With HISS, we obtain for NaLiPd₃O₄ (space group Imm2) (remark: doubtful: the cell and its end members may not have kept one structure) a mixing energy relative to Na₂Pd₃O₄ and Li₂Pd₃O₄ in the Immm structure of 5.752 meV per atom.